Relaxed structures from a DFT study of Ru on Si's site in SiC (P63mc)

They can include metastable forms and reference structures, such as a clean host or a free molecule. Learned potentials proposed many of the starting structures, and made any amorphous part.

A periodic cell (C80RuSi79, charge -1, net moment 1 μB), relaxed in HSE06:
160
Lattice="-6.1558 10.6622 0 7.6948 -2.6655 -10.0772 -12.3116 -5.3311 0" pbc="T T T"
Si -4.609 2.67 -10.053
Si -1.546 2.671 -10.051
Si -3.077 5.322 -10.052
C -6.156 -5.33 -8.194
C -3.076 -5.331 -8.194
C -7.696 -2.665 -8.193
C -4.616 -2.662 -8.194
C -1.536 -2.663 -8.193
C 1.54 -2.663 -8.186
C 4.616 -2.666 -8.191
C -9.235 0 -8.187
C -6.161 0 -8.192
C -3.075 0.004 -8.191
C 0.002 0.001 -8.185
C 3.075 0.002 -8.193
C -10.774 2.664 -8.192
C -7.698 2.662 -8.192
C -4.633 2.657 -8.16
C -1.522 2.658 -8.157
C 1.541 2.665 -8.184
C -6.152 5.332 -8.192
C -3.077 5.349 -8.158
C 0 5.331 -8.184
Si -4.616 -6.221 -7.561
Si -6.156 -3.552 -7.561
Si -3.075 -3.552 -7.562
Si 0 -3.554 -7.558
Si -7.695 -0.889 -7.557
Si -4.617 -0.881 -7.565
Si -1.54 -0.887 -7.557
Si 1.538 -0.888 -7.557
Si 4.613 -0.89 -7.564
Si -9.235 1.778 -7.557
Si -3.078 1.78 -7.551
Si 3.08 1.777 -7.557
Si -7.689 4.44 -7.565
Si -4.615 4.442 -7.552
Si 1.538 4.443 -7.555
Si -0.001 7.109 -7.557
Si -6.162 1.774 -7.546
Si 0.005 1.775 -7.543
Si -1.54 4.443 -7.55
Si -3.078 7.114 -7.544
C -7.704 -6.223 -5.684
C -9.232 -3.554 -5.662
C -6.159 -3.55 -5.676
C -3.073 -3.551 -5.676
C -10.772 -0.888 -5.66
C -7.695 -0.89 -5.662
C -4.617 -0.877 -5.684
C -1.54 -0.888 -5.661
C 1.536 -0.888 -5.662
C -12.312 1.779 -5.661
C -9.236 1.778 -5.662
C -6.162 1.774 -5.655
C -3.076 1.779 -5.656
C -10.773 4.439 -5.676
C -7.686 4.438 -5.684
C -4.615 4.443 -5.657
C -1.536 4.445 -5.654
C -6.157 7.108 -5.662
C -3.079 7.113 -5.652
C 0.006 1.775 -5.65
Si -6.152 -5.327 -5.047
Si -10.768 -2.666 -5.034
Si -7.688 -2.669 -5.037
Si -4.616 -2.669 -5.048
Si -1.545 -2.668 -5.038
Si -12.31 0.003 -5.036
Si -9.231 0.002 -5.038
Si -6.153 -0.002 -5.04
Si -3.082 0 -5.041
Si -0.001 -0.002 -5.034
Si 3.08 -0.003 -5.043
Si -13.852 2.672 -5.039
Si -10.773 2.673 -5.037
Si -7.696 2.67 -5.04
Si -4.619 2.665 -5.038
Si -1.537 2.667 -5.036
Si -9.237 5.335 -5.047
Si -6.159 5.328 -5.041
Si -3.078 5.333 -5.037
Si -4.62 7.997 -5.036
C -9.253 -5.334 -3.153
C -4.616 -2.567 -3.204
C -6.16 0.011 -3.15
C -3.072 0.016 -3.151
C -13.861 2.653 -3.15
C -7.687 2.657 -3.15
C -12.399 5.282 -3.203
C -9.149 5.284 -3.202
C -6.139 5.33 -3.151
C -10.771 -2.664 -3.146
C -7.695 -2.666 -3.147
C -12.308 0.002 -3.148
C -9.233 0.001 -3.148
C -0.005 0 -3.146
C -10.773 2.667 -3.147
C -4.616 2.666 -3.148
C -1.535 2.671 -3.147
C -3.075 5.328 -3.147
C -7.695 7.997 -3.147
C -4.62 7.996 -3.147
Si -7.708 -4.45 -2.519
Si -10.779 -4.444 -2.519
Si -12.309 -1.773 -2.519
Si -9.23 -1.777 -2.518
Si -6.154 -1.765 -2.518
Si -3.079 -1.763 -2.518
Si -13.852 0.885 -2.519
Si -10.77 0.893 -2.519
Si -7.692 0.891 -2.52
Si -4.618 0.889 -2.52
Si -1.539 0.895 -2.519
Si -12.324 3.549 -2.518
Si -15.393 3.553 -2.521
Si -9.222 3.551 -2.517
Si -6.156 3.555 -2.52
Si -3.078 3.553 -2.52
Ru -10.774 6.221 -2.511
Si -7.683 6.213 -2.517
Si -4.612 6.219 -2.519
Si -6.16 8.883 -2.517
C -10.774 -4.443 -0.625
C -12.31 -1.775 -0.626
C -9.231 -1.776 -0.624
C -6.152 -1.776 -0.621
C -13.851 0.889 -0.625
C -10.771 0.892 -0.624
C -7.692 0.89 -0.624
C -4.617 0.889 -0.624
C -1.54 0.89 -0.624
C -15.392 3.553 -0.626
C -12.313 3.556 -0.621
C -9.231 3.558 -0.621
C -6.156 3.555 -0.624
C -3.078 3.554 -0.625
C -13.851 6.218 -0.622
C -7.695 6.218 -0.619
C -4.617 6.22 -0.624
C -9.235 8.885 -0.621
C -6.158 8.884 -0.622
C -10.772 6.22 -0.442
Si -10.77 -2.665 -0.003
Si -7.687 -2.668 -0.003
Si -12.31 0.003 -0.002
Si -9.231 0.002 -0.003
Si -6.155 -0.003 0
Si -3.079 -0.004 -0.002
Si -0.001 -0.001 -0.002
Si -13.85 2.669 -0.003
Si -10.771 2.674 -0.003
Si -7.697 2.669 0
Si -4.619 2.666 -0.003
Si -1.538 2.666 -0.002
Si -15.387 5.331 -0.003
Si -6.159 5.332 0.001
Si -3.078 5.332 -0.002
Si -7.701 7.994 0
Si -4.618 7.997 -0.001

A periodic cell (C80RuSi79), relaxed in HSE06:
160
Lattice="-6.1558 10.6622 0 7.6948 -2.6655 -10.0772 -12.3116 -5.3311 0" pbc="T T T"
Si 1.539 -2.663 -10.076
Si 0.002 -0.001 -10.076
Si -4.627 2.66 -10.065
Si -1.529 2.661 -10.063
Si 1.542 2.665 -10.076
Si -3.078 5.342 -10.064
Si 0 5.331 -10.076
C -6.157 -5.331 -8.191
C -3.077 -5.332 -8.191
C -7.696 -2.666 -8.19
C -4.617 -2.664 -8.191
C -1.538 -2.664 -8.191
C 1.539 -2.664 -8.187
C 4.616 -2.666 -8.19
C -9.234 0 -8.188
C -6.159 0 -8.191
C -3.076 0.002 -8.191
C 0.001 0 -8.187
C 3.076 0.001 -8.191
C -10.774 2.664 -8.19
C -7.697 2.663 -8.191
C -4.624 2.662 -8.176
C -1.532 2.663 -8.175
C 1.54 2.665 -8.186
C -6.154 5.332 -8.191
C -3.077 5.338 -8.175
C 0 5.331 -8.187
Si -4.617 -6.221 -7.563
Si -6.157 -3.553 -7.563
Si -3.076 -3.553 -7.564
Si 0 -3.554 -7.558
Si -7.696 -0.889 -7.558
Si -4.617 -0.883 -7.566
Si -1.539 -0.888 -7.558
Si 1.538 -0.888 -7.557
Si 4.613 -0.89 -7.565
Si -9.235 1.777 -7.558
Si -6.16 1.775 -7.554
Si -3.077 1.778 -7.556
Si 0.004 1.775 -7.551
Si 3.079 1.777 -7.557
Si -7.691 4.44 -7.566
Si -4.616 4.442 -7.556
Si -1.538 4.443 -7.554
Si 1.539 4.442 -7.557
Si -3.079 7.112 -7.552
Si -0.001 7.109 -7.558
C -7.706 -6.225 -5.675
C -9.233 -3.555 -5.662
C -6.157 -3.553 -5.669
C -3.076 -3.553 -5.67
C -10.772 -0.889 -5.662
C -7.695 -0.889 -5.662
C -4.617 -0.876 -5.676
C -1.54 -0.888 -5.663
C 1.536 -0.889 -5.663
C -12.312 1.778 -5.662
C -9.235 1.777 -5.662
C -6.157 1.776 -5.661
C -3.076 1.779 -5.662
C 0.002 1.776 -5.658
C -10.773 4.441 -5.67
C -7.685 4.437 -5.676
C -4.615 4.442 -5.662
C -1.537 4.444 -5.66
C -6.157 7.108 -5.663
C -3.08 7.109 -5.659
Si -6.165 -5.336 -5.064
Si -4.617 -2.655 -5.065
Si -9.225 5.326 -5.065
Si -10.772 -2.666 -5.037
Si -7.694 -2.666 -5.038
Si -1.54 -2.666 -5.039
Si -9.234 0 -5.039
Si -6.157 0.002 -5.04
Si -3.077 0.004 -5.041
Si -0.002 0 -5.038
Si 3.074 -0.001 -5.041
Si -10.773 2.667 -5.038
Si -7.694 2.664 -5.041
Si -4.617 2.665 -5.04
Si -1.537 2.667 -5.038
Si -6.152 5.33 -5.041
Si -3.077 5.331 -5.039
Si 0.001 5.332 -5.038
Si -4.618 7.997 -5.038
Si -1.542 7.995 -5.04
C -9.251 -5.334 -3.152
C -4.616 -2.58 -3.182
C -6.16 0.011 -3.152
C -3.073 0.015 -3.152
C -13.861 2.653 -3.151
C -7.687 2.657 -3.152
C -4.616 2.666 -3.15
C -12.387 5.288 -3.182
C -9.159 5.29 -3.182
C -6.14 5.329 -3.152
C -3.076 5.327 -3.15
C -10.774 -2.665 -3.149
C -7.699 -2.664 -3.148
C -12.31 0 -3.149
C -9.234 0 -3.149
C -0.004 0.001 -3.149
C -10.773 2.662 -3.148
C -1.537 2.67 -3.15
C -7.691 7.999 -3.149
C -4.618 7.996 -3.15
Si -10.781 -4.442 -2.519
Si -7.72 -4.441 -2.515
Si -12.311 -1.775 -2.519
Si -9.237 -1.776 -2.519
Si -6.169 -1.759 -2.514
Si -3.063 -1.757 -2.515
Si -13.852 0.881 -2.519
Si -10.772 0.886 -2.519
Si -7.695 0.889 -2.519
Si -4.617 0.891 -2.519
Si -1.537 0.896 -2.519
Si -12.322 3.532 -2.515
Si -9.225 3.534 -2.515
Si -15.393 3.552 -2.519
Si -6.153 3.553 -2.519
Si -3.078 3.553 -2.52
Ru -10.773 6.22 -2.528
Si -7.67 6.223 -2.514
Si -4.609 6.219 -2.519
Si -6.154 8.887 -2.518
C -10.775 -4.443 -0.625
C -12.311 -1.776 -0.625
C -9.234 -1.777 -0.624
C -6.156 -1.773 -0.622
C -13.851 0.887 -0.625
C -10.772 0.889 -0.625
C -7.694 0.889 -0.624
C -4.617 0.889 -0.624
C -1.539 0.89 -0.625
C -15.391 3.553 -0.626
C -12.315 3.55 -0.622
C -9.23 3.552 -0.622
C -6.156 3.554 -0.624
C -3.078 3.554 -0.625
C -13.856 6.218 -0.622
C -7.69 6.219 -0.621
C -4.615 6.219 -0.624
C -9.232 8.889 -0.622
C -6.156 8.885 -0.624
C -10.773 6.22 -0.525
Si -10.773 -2.665 -0.003
Si -7.694 -2.665 -0.001
Si -12.311 0.001 -0.003
Si -9.233 0.001 -0.002
Si -3.078 0.002 -0.001
Si -0.001 0 -0.001
Si -13.854 2.664 -0.001
Si -10.772 2.666 -0.001
Si -4.618 2.666 -0.002
Si -1.539 2.667 -0.002
Si -15.393 5.329 -0.001
Si -3.078 5.33 -0.001
Si -4.618 7.996 0

A periodic cell (C80RuSi79, charge +1, net moment 1 μB), relaxed in HSE06:
160
Lattice="-6.1558 10.6622 0 7.6948 -2.6655 -10.0772 -12.3116 -5.3311 0" pbc="T T T"
C -6.155 -5.328 -8.19
C -3.081 -5.328 -8.192
C -7.696 -2.669 -8.189
C -4.616 -2.667 -8.189
C -1.544 -2.66 -8.191
C 1.539 -2.657 -8.186
C 4.623 -2.655 -8.19
C -9.235 -0.001 -8.189
C -6.16 -0.013 -8.189
C -3.076 -0.011 -8.19
C 0 0.002 -8.188
C 3.078 0.002 -8.189
C -4.618 2.589 -8.198
C -10.775 2.666 -8.189
C -7.701 2.664 -8.189
C -1.535 2.665 -8.188
C 1.54 2.666 -8.189
C 0.003 5.335 -8.191
C -6.202 5.374 -8.222
C -3.032 5.376 -8.22
Si -4.622 -6.22 -7.557
Si -6.156 -3.553 -7.558
Si -3.08 -3.552 -7.556
Si -7.701 -0.897 -7.556
Si -4.618 -0.894 -7.555
Si -1.535 -0.888 -7.555
Si 1.54 -0.878 -7.556
Si 4.619 -0.879 -7.557
Si -9.243 1.773 -7.557
Si 0.009 1.775 -7.556
Si 3.079 1.777 -7.557
Ru -4.617 4.435 -7.571
Si 1.543 4.441 -7.556
Si 0.001 7.112 -7.555
Si -0.005 -3.515 -7.542
Si -6.191 1.748 -7.546
Si -3.045 1.75 -7.546
Si -7.724 4.429 -7.548
Si -1.511 4.43 -7.547
Si -3.072 7.15 -7.541
C -7.695 -6.218 -5.663
C -9.235 -3.555 -5.664
C -6.156 -3.554 -5.664
C -3.078 -3.554 -5.663
C -10.772 -0.889 -5.663
C -7.697 -0.891 -5.663
C -4.617 -0.89 -5.662
C -1.537 -0.89 -5.662
C 1.538 -0.889 -5.662
C -12.312 1.778 -5.662
C -9.235 1.777 -5.663
C -6.162 1.769 -5.659
C -3.073 1.77 -5.659
C 0 1.776 -5.663
C -10.775 4.442 -5.664
C -7.701 4.441 -5.662
C -1.532 4.441 -5.661
C -6.157 7.11 -5.656
C -3.076 7.111 -5.656
C -4.617 4.441 -5.601
Si -6.157 -5.33 -5.042
Si -7.697 -2.668 -5.042
Si -4.618 -2.667 -5.041
Si -1.543 -2.663 -5.035
Si -12.303 0.003 -5.036
Si -9.234 -0.001 -5.04
Si -6.159 -0.01 -5.037
Si -3.076 -0.008 -5.036
Si 0.001 0 -5.037
Si 3.077 0 -5.04
Si -4.617 2.628 -5.025
Si -13.846 2.671 -5.034
Si -10.773 2.666 -5.039
Si -7.701 2.661 -5.033
Si -1.533 2.662 -5.032
Si 1.54 2.665 -5.04
Si -9.242 5.333 -5.038
Si -6.185 5.339 -5.024
Si -3.049 5.34 -5.024
Si -4.617 8.001 -5.03
C -9.236 -5.332 -3.151
C -10.775 -2.666 -3.152
C -7.697 -2.666 -3.152
C -4.616 -2.665 -3.151
C -9.234 0.002 -3.152
C -6.157 0.001 -3.151
C -3.078 0.001 -3.15
C -12.312 5.33 -3.151
C -9.233 5.33 -3.15
C -12.311 0.001 -3.149
C 0 0 -3.149
C -13.85 2.666 -3.147
C -10.772 2.666 -3.15
C -7.696 2.666 -3.148
C -4.617 2.665 -3.145
C -1.539 2.666 -3.149
C -6.159 5.332 -3.143
C -3.075 5.332 -3.143
C -7.694 7.997 -3.149
C -4.617 7.997 -3.146
Si -10.774 -4.442 -2.521
Si -7.698 -4.445 -2.53
Si -12.311 -1.776 -2.519
Si -9.238 -1.775 -2.53
Si -6.157 -1.775 -2.53
Si -3.075 -1.775 -2.526
Si -13.846 0.891 -2.515
Si -10.772 0.889 -2.52
Si -7.696 0.888 -2.519
Si -4.617 0.883 -2.517
Si -1.538 0.889 -2.518
Si -15.39 3.555 -2.518
Si -12.311 3.553 -2.525
Si -9.235 3.554 -2.518
Si -6.159 3.554 -2.516
Si -3.075 3.554 -2.516
Si -10.772 6.218 -2.529
Si -7.699 6.222 -2.515
Si -4.617 6.222 -2.516
Si -6.156 8.887 -2.518
C -10.773 -4.442 -0.625
C -12.312 -1.776 -0.625
C -9.242 -1.772 -0.634
C -6.156 -1.774 -0.634
C -13.85 0.888 -0.622
C -10.773 0.889 -0.625
C -7.695 0.889 -0.624
C -4.618 0.889 -0.623
C -1.538 0.89 -0.624
C -12.312 3.548 -0.624
C -15.39 3.554 -0.623
C -9.234 3.554 -0.623
C -6.156 3.554 -0.623
C -3.078 3.554 -0.624
C -13.853 6.217 -0.63
C -10.771 6.217 -0.63
C -7.696 6.221 -0.622
C -4.617 6.22 -0.624
C -9.227 8.891 -0.632
C -6.155 8.886 -0.624
Si -10.776 -2.666 -0.006
Si -7.701 -2.663 -0.048
Si -12.311 -0.001 -0.001
Si -9.235 0.003 -0.005
Si -6.156 0.004 -0.002
Si -3.076 0.006 -0.003
Si -0.001 0.001 -0.002
Si -13.855 2.661 -0.002
Si -10.77 2.662 -0.003
Si -7.694 2.666 -0.001
Si -4.617 2.667 0
Si -1.539 2.667 -0.001
Si -15.394 5.329 -0.004
Si -12.312 5.328 -0.039
Si -9.231 5.329 -0.003
Si -6.155 5.331 0
Si -3.079 5.33 -0.001
Si -10.767 8 -0.047
Si -7.692 7.998 -0.004
Si -4.618 7.996 -0.001

A periodic cell (C80RuSi79), relaxed in HSE06:
160
Lattice="-6.1558 10.6622 0 7.6948 -2.6655 -10.0772 -12.3116 -5.3311 0" pbc="T T T"
Si -1.54 2.666 -10.076
C -6.158 -5.327 -8.19
C -3.094 -5.329 -8.193
C -7.697 -2.67 -8.189
C -4.618 -2.666 -8.19
C -1.547 -2.657 -8.192
C 1.538 -2.662 -8.187
C 4.628 -2.653 -8.19
C -9.229 -0.001 -8.19
C -6.161 -0.015 -8.191
C -3.074 -0.011 -8.192
C 0 0 -8.189
C 3.076 0 -8.189
C -4.618 2.58 -8.221
C -10.772 2.667 -8.191
C -7.698 2.663 -8.189
C -1.536 2.664 -8.187
C 1.54 2.665 -8.188
C 0.017 5.334 -8.19
C -6.231 5.373 -8.222
C -3.003 5.374 -8.221
Si -4.625 -6.219 -7.56
Si -6.156 -3.553 -7.56
Si -3.081 -3.553 -7.559
Si -0.009 -3.534 -7.554
Si -7.697 -0.896 -7.559
Si -4.617 -0.892 -7.559
Si -1.539 -0.889 -7.558
Si 1.538 -0.886 -7.558
Si 4.618 -0.881 -7.559
Si -9.236 1.775 -7.56
Si -6.171 1.757 -7.554
Si -3.065 1.759 -7.554
Si 0.003 1.775 -7.558
Si 3.077 1.775 -7.559
Si -7.72 4.439 -7.555
Ru -4.617 4.442 -7.567
Si -1.513 4.441 -7.554
Si 1.547 4.442 -7.558
Si -3.067 7.13 -7.554
Si 0.004 7.11 -7.558
C -7.695 -6.218 -5.664
C -9.234 -3.555 -5.665
C -6.156 -3.554 -5.665
C -3.078 -3.554 -5.664
C -10.77 -0.889 -5.664
C -7.695 -0.891 -5.665
C -4.617 -0.889 -5.664
C -1.539 -0.889 -5.664
C 1.538 -0.889 -5.664
C -12.31 1.778 -5.664
C -9.233 1.777 -5.666
C -6.157 1.772 -5.661
C -3.077 1.773 -5.662
C 0 1.776 -5.664
C -10.774 4.443 -5.665
C -7.699 4.443 -5.662
C -1.534 4.444 -5.661
C -6.158 7.11 -5.661
C -3.075 7.111 -5.662
C -4.617 4.442 -5.564
Si -6.156 -5.331 -5.042
Si -7.696 -2.667 -5.042
Si -4.617 -2.666 -5.042
Si -1.54 -2.665 -5.04
Si -12.308 0.001 -5.039
Si -9.232 0 -5.042
Si -6.156 -0.003 -5.04
Si -3.078 -0.001 -5.04
Si 0 0 -5.04
Si 3.077 -0.001 -5.042
Si -10.771 2.666 -5.042
Si -7.695 2.665 -5.039
Si -4.617 2.655 -5.025
Si -1.539 2.666 -5.039
Si 1.538 2.665 -5.042
Si -9.236 5.331 -5.04
Si -6.165 5.336 -5.025
Si -3.069 5.336 -5.026
Si -4.617 7.996 -5.039
Si -1.537 7.998 -5.041
C -9.235 -5.332 -3.153
C -10.775 -2.667 -3.155
C -7.696 -2.666 -3.154
C -4.616 -2.665 -3.153
C -12.31 0.001 -3.151
C -9.233 0.002 -3.155
C -6.156 -0.001 -3.151
C -3.078 0.001 -3.152
C 0 0 -3.151
C -13.85 2.665 -3.153
C -10.77 2.665 -3.154
C -1.54 2.666 -3.151
C -12.312 5.33 -3.154
C -9.234 5.331 -3.151
C -7.694 7.996 -3.152
C -4.616 7.996 -3.15
C -7.695 2.665 -3.15
C -4.618 2.657 -3.136
C -6.163 5.334 -3.136
C -3.072 5.334 -3.137
Si -10.773 -4.443 -2.521
Si -7.697 -4.444 -2.526
Si -12.312 -1.776 -2.521
Si -9.238 -1.775 -2.529
Si -6.157 -1.777 -2.525
Si -3.074 -1.775 -2.527
Si -13.847 0.89 -2.515
Si -10.771 0.889 -2.522
Si -7.694 0.888 -2.52
Si -4.617 0.884 -2.514
Si -1.539 0.889 -2.521
Si -15.389 3.553 -2.521
Si -12.311 3.55 -2.528
Si -9.234 3.554 -2.52
Si -6.156 3.553 -2.516
Si -3.078 3.553 -2.517
Si -10.772 6.219 -2.525
Si -7.699 6.222 -2.514
Si -4.617 6.219 -2.517
Si -6.155 8.885 -2.521
C -10.772 -4.442 -0.626
C -12.314 -1.776 -0.627
C -9.244 -1.772 -0.639
C -6.156 -1.777 -0.631
C -13.85 0.887 -0.622
C -10.773 0.888 -0.628
C -7.695 0.888 -0.625
C -4.617 0.885 -0.62
C -1.537 0.89 -0.626
C -12.311 3.543 -0.638
C -15.388 3.554 -0.625
C -9.234 3.554 -0.625
C -6.157 3.553 -0.622
C -3.079 3.553 -0.623
C -13.852 6.218 -0.633
C -10.772 6.219 -0.631
C -7.697 6.221 -0.62
C -4.617 6.22 -0.622
C -9.223 8.891 -0.636
C -6.153 8.886 -0.626
Si -10.777 -2.665 -0.005
Si -7.704 -2.661 -0.027
Si -12.311 0 -0.002
Si -9.236 0.001 -0.004
Si -6.156 -0.002 0.001
Si -3.075 0.002 -0.002
Si 0.001 0.001 -0.003
Si -13.851 2.662 -0.003
Si -10.772 2.663 -0.004
Si -7.695 2.665 0
Si -4.618 2.664 0
Si -1.54 2.667 -0.002
Si -15.389 5.331 -0.002
Si -12.312 5.321 -0.027
Si -6.156 5.331 0
Si -3.078 5.33 -0.001
Si -10.763 8.002 -0.026
Si -7.691 7.998 -0.002
Si -4.615 7.996 -0.001

A periodic cell (C80RuSi79), relaxed in HSE06:
160
Lattice="-6.1558 10.6622 0 7.6948 -2.6655 -10.0772 -12.3116 -5.3311 0" pbc="T T T"
Si 1.539 -2.663 -10.076
Si 0.002 0 -10.076
Si -4.626 2.66 -10.064
Si -1.529 2.661 -10.063
Si 1.542 2.665 -10.076
Si -3.077 5.342 -10.064
Si 0.001 5.332 -10.076
C -6.156 -5.331 -8.191
C -3.076 -5.331 -8.191
C -7.695 -2.665 -8.19
C -4.616 -2.663 -8.191
C -1.537 -2.664 -8.19
C 1.539 -2.664 -8.187
C 4.617 -2.666 -8.19
C -9.234 0 -8.188
C -6.159 0 -8.191
C -3.076 0.002 -8.191
C 0.001 0.001 -8.187
C 3.076 0.001 -8.191
C -10.773 2.665 -8.19
C -7.697 2.663 -8.191
C -4.623 2.662 -8.176
C -1.531 2.663 -8.174
C 1.541 2.665 -8.186
C -6.153 5.332 -8.191
C -3.077 5.339 -8.175
C 0.001 5.332 -8.187
Si -4.617 -6.221 -7.563
Si -6.157 -3.552 -7.563
Si -3.075 -3.552 -7.564
Si 0.001 -3.554 -7.558
Si -7.695 -0.889 -7.558
Si -4.617 -0.883 -7.566
Si -1.539 -0.888 -7.558
Si 1.538 -0.888 -7.557
Si 4.613 -0.889 -7.565
Si -9.235 1.777 -7.558
Si -6.16 1.775 -7.553
Si -3.077 1.778 -7.556
Si 0.004 1.776 -7.55
Si 3.079 1.777 -7.557
Si -7.691 4.44 -7.566
Si -4.616 4.443 -7.556
Si -1.538 4.444 -7.554
Si 1.539 4.443 -7.556
Si -3.078 7.112 -7.552
Si 0 7.109 -7.557
C -7.705 -6.225 -5.675
C -9.233 -3.554 -5.662
C -6.157 -3.553 -5.669
C -3.076 -3.553 -5.67
C -10.772 -0.888 -5.662
C -7.694 -0.889 -5.662
C -4.616 -0.876 -5.675
C -1.54 -0.888 -5.662
C 1.536 -0.889 -5.663
C -12.312 1.778 -5.662
C -9.234 1.778 -5.662
C -6.157 1.776 -5.661
C -3.076 1.78 -5.662
C 0.003 1.776 -5.658
C -10.772 4.442 -5.669
C -7.684 4.437 -5.675
C -4.615 4.443 -5.662
C -1.537 4.444 -5.66
C -6.156 7.108 -5.663
C -3.08 7.109 -5.659
Si -6.165 -5.336 -5.064
Si -4.616 -2.654 -5.065
Si -9.224 5.327 -5.065
Si -10.771 -2.665 -5.037
Si -7.694 -2.666 -5.038
Si -1.539 -2.665 -5.039
Si -12.31 0.001 -5.038
Si -9.233 0 -5.039
Si -6.157 0.002 -5.04
Si -3.077 0.004 -5.041
Si -0.001 0 -5.037
Si 3.074 -0.001 -5.041
Si -10.773 2.667 -5.038
Si -7.694 2.664 -5.04
Si -4.616 2.666 -5.04
Si -1.537 2.667 -5.038
Si -6.152 5.331 -5.041
Si -3.077 5.331 -5.039
Si -4.618 7.997 -5.038
Si -1.541 7.995 -5.04
C -9.251 -5.333 -3.152
C -4.616 -2.58 -3.182
C -6.159 0.011 -3.152
C -3.072 0.016 -3.152
C -13.86 2.653 -3.151
C -7.687 2.658 -3.152
C -4.615 2.666 -3.15
C -12.387 5.288 -3.182
C -9.159 5.29 -3.182
C -6.139 5.329 -3.152
C -3.075 5.328 -3.15
C -10.773 -2.664 -3.149
C -7.698 -2.664 -3.148
C -12.31 0 -3.149
C -9.233 0 -3.149
C -0.004 0.001 -3.149
C -10.772 2.663 -3.148
C -1.536 2.67 -3.149
C -7.691 7.999 -3.148
C -4.618 7.996 -3.149
Si -10.781 -4.442 -2.519
Si -7.72 -4.44 -2.515
Si -12.311 -1.775 -2.519
Si -9.236 -1.775 -2.519
Si -6.169 -1.759 -2.514
Si -3.063 -1.757 -2.515
Si -13.852 0.882 -2.519
Si -10.772 0.886 -2.519
Si -7.694 0.889 -2.518
Si -4.617 0.892 -2.519
Si -1.537 0.896 -2.519
Si -12.322 3.532 -2.515
Si -9.224 3.535 -2.514
Si -15.393 3.552 -2.519
Si -6.152 3.554 -2.519
Si -3.077 3.553 -2.52
Ru -10.773 6.22 -2.527
Si -7.669 6.223 -2.514
Si -4.609 6.219 -2.519
Si -6.154 8.887 -2.518
C -10.775 -4.442 -0.625
C -12.311 -1.776 -0.625
C -9.233 -1.776 -0.624
C -6.156 -1.773 -0.622
C -13.851 0.887 -0.625
C -10.772 0.889 -0.624
C -7.694 0.889 -0.624
C -4.617 0.89 -0.624
C -1.539 0.891 -0.624
C -15.391 3.553 -0.625
C -12.315 3.551 -0.622
C -9.23 3.552 -0.622
C -6.155 3.555 -0.624
C -3.078 3.554 -0.625
C -13.856 6.219 -0.622
C -7.689 6.219 -0.621
C -4.615 6.22 -0.624
C -9.232 8.89 -0.622
C -6.156 8.885 -0.624
C -10.772 6.22 -0.525
Si -10.772 -2.665 -0.003
Si -7.694 -2.665 -0.001
Si -12.311 0.001 -0.002
Si -9.233 0.001 -0.002
Si -3.077 0.002 -0.001
Si -0.001 0 -0.001
Si -13.853 2.664 -0.001
Si -10.771 2.667 -0.001
Si -4.617 2.667 -0.002
Si -1.539 2.667 -0.002
Si -15.393 5.33 -0.001
Si -3.078 5.331 -0.001
Si -4.617 7.996 0
